First-principles data

InRhLa(10-10) slab (No. 189), 19.6 Å film
functional: HSE06
theoretical band gap: 0.00 eV

CuNi$_{2}$Co (No. 123)
functional: PBEsol+DMFT
theoretical band gap: 0.00 eV